{"formula": "Al(CH3CH(CH2)CH3)3 adsorbed on Al-terminated θ-CuAl2(001) precovered with 7.1 Cl per nm²", "case": "1.83 nm² of surface per periodic cell", "xc": "rev-vdW-DF2", "remark": "the surface itself rearranges; it may split as it lands", "longest Al–C bond in the adsorbed species [Å]": 2.02, "largest C-C bond length inside the adsorbate [Å]": 1.54}